DFT results

compound, symmetry, functional, remark, result
monoclinic C8H8Cu2N8, #14, r2SCAN+rVV10, -, mean net atomic charge of Cu from Bader analysis 0.76 e; mean net atomic charge of C from Bader analysis 0.80 e; mean net atomic charge of N from Bader analysis -1.12 e; mean net atomic charge of H from Bader analysis 0.13 e
orthorhombic SrTbCuSe3, #63, r2SCAN, -, effective mass of electrons along the crystallographic a axis 0.34 m_0; me*[010] 0.96 m_0; c-axis electron effective mass 1.0 m_0
monoclinic FeNbO4, P2/c, r2SCAN+U, -, stiffness coefficient c46 8.0 GPa
rhombohedral Li2RaZn2Ge2, #166, r2SCAN, -, atomic volume 21.3 Å³/atom
monoclinic Ba2GeS5, #8, r2SCAN+rVV10, -, bulk elastic modulus 36 GPa
tetragonal La2IrPd3Ga4, #115, r2SCAN, "metallic, and in good metals electrons carry most of the heat", K/μ 4.15; longitudinal sound velocity 4.07 km s⁻¹; speed of sound (transverse waves) 1.74 km s⁻¹; Debye-averaged speed of sound 1.96 km s⁻¹; Debye temperature (ΘD) 218 K; minimum phonon thermal conductivity 0.58 W m-1 K-1
La2MoO5, P4/m, HSE06, -, largest absolute integrated magnetization in any Mo atomic sphere 0.45 Bohr magnetons
tetragonal Sr3Zn2O4Cl2, #139, r2SCAN, -, DOS effective mass md* of the conduction band 0.65 m_0; effective density of states in the conduction band at 300 K 1.3e+19 cm⁻³; energy separation to the next conduction band 1.91 eV; effective mass of a hole (m*h) 0.74 m_0; valence-band density-of-states effective mass 1.9 m_0; effective density of states for holes at T = 300 K 6.5e+19 cm⁻³